Computed values

| compound | symmetry | system | functional | result |
|---|---|---|---|---|
| Rh | P63/mmc | +2% biaxial strain in the (0001) plane, other dimensions held | hybrid DFT (HSE06) | D(E) averaged from about 0.2 eV below to about 0.2 eV above E_F 1.155 states/eV per atom; average Fermi velocity 4.508 10⁵ m/s |
| Nb2Al3 | P4/m | - | DFT (r2SCAN) | D(E) averaged from about 0.2 eV below to about 0.2 eV above E_F 0.453 states/eV per atom |
| KNa₂BiBr₆ | R3 | (0001)-plane biaxial strain: +0.8% | DFT (r2SCAN) | lowest Γ-point phonon frequency excluding acoustic modes (imaginary reported as negative) 43.92 1/cm |
| Au₅Sn | C2 | - | DFT (r2SCAN) | lowest Γ-point phonon frequency excluding acoustic modes (imaginary reported as negative) 34.81 1/cm |